PBEsol run on Cu in Fm-3m finished: mass density = 9.224 g cm⁻³, average distance from each atom to its closest neighbor = 2.529 Å, unit-cell edge length a = 3.577 Å, avg. NN distance at the Cu site (12 neighbors) = 2.529 Å [measured: density = 8.92 g/cm³ (cubic, 293 K), a = 3.61 Å (fcc, 298 K)]